According to harmonic transition-state theory on RPBE//rev-vdW-DF2, the reaction Ru(acac)2(CO)2* → Ru(acac)2(CO)* + CO* on Ru(10-15) precovered with 4.1 CH3 per nm² (1.69 nm² cell, acac: acetylacetonate) (remark: any barrier to entering the layer is left out; may be too fast, as any rise to the separated fragments isn't counted) has a log10 of the reactive uptake coefficient at 300 °C, excluding site blocking by the layer of -22.7.

At the harmonic transition-state theory on rev-vdW-DF2 level, the reaction Mo(PhEt)2* → Mo(PhEt)* + PhEt* on Mo(110) precovered with 1.1 PhEt per nm² (1.75 nm² cell, PhEt: ethylbenzene) (remark: this method missed its lab check on clean surfaces' barriers; any barrier to entering the layer is left out; only an estimate, as no saddle converged; may be too fast, as any rise to the separated fragments isn't counted) shows a log10 of the reactive uptake coefficient at 300 °C, excluding site blocking by the layer of 0.0.

According to harmonic transition-state theory on RPBE//rev-vdW-DF2, the SiH3Cl* → SiH2Cl* + H* step on CoSi2(111) with Si termination and 3.4 EtCp per nm² preadsorbed (in-plane cell area 1.49 nm²) (remark: the layer has a lower arrangement that the search missed; DFT didn't follow the whole path) has a log10 of the reactive uptake coefficient at 300 °C, excluding site blocking by the layer of -23.6.

According to harmonic transition-state theory on optB88-vdW//rev-vdW-DF2, SiH3Cl* dissociation to SiH2Cl* and H* on the Co/Si-terminated CoSi(100) surface at a preadsorbed Cl coverage of 8.5 nm⁻² (in-plane cell area 1.17 nm²) (remark: the same calculation in rev-vdW-DF2 missed its lab check on clean surfaces' barriers; the surface itself rearranges) has a log10 of the reactive uptake coefficient at 300 °C, excluding site blocking by the layer of -11.1.